Simulation summary

We ran rev-vdW-DF2//r2SCAN+rVV10 on the reaction [CH3S]* + HfCl4 → Cl* + [CH3S]HfCl3 at a full inhibitor layer of methanethiol (bound by MeSH + OH* → CH3S* + H2O; 3.3 per nm²), less one molecule per cell, on amorphous HfO2 with 6.7 OH per nm² (1.19 nm² cell) (remark: not checked against measurements; one patch of a glass that a learned potential made) and found that its ΔE, separated reactants → separated products is 0.12 eV.